DFT results

HSE06 predicts that NaN3 (R-3m) has a volume of 14.9 Å³ per atom.
PBEsol gives Cu₈Ir (#139) (under uniaxial strain of -1.5% in the [110] direction) (remark: without LO-TO splitting) a highest zone-center phonon frequency of 249 cm⁻¹.
EV93 gives BaCd2CuO4 (Amm2) a density of states within about 0.4 eV of the Fermi level of 0.270 states/eV per atom.
LDA (VWN) predicts that AlN₄Sc₂Y (#65) (biaxial ε_∥ = +2.4%, (010) plane) has a calculated band gap of 0.17 eV.
HSE06 gives Ca₅Se₆Sr (#12) a calculated band gap of 3.02 eV.
PET-OMat-S+D3(BJ) (machine-learned potential) gives AlCd₂NaS₄ (#121) a formation energy of -0.99 eV per atom.
MACE-MPA-0 (machine-learned potential) gives YZnSn2 (P4/nmm) a volume of 23.5 Å³ per atom.
PET-MAD-S 1.6 (machine-learned potential) gives ordered CaSe₀.₅Te₀.₅ (#123) a formation energy of -2.09 eV per atom.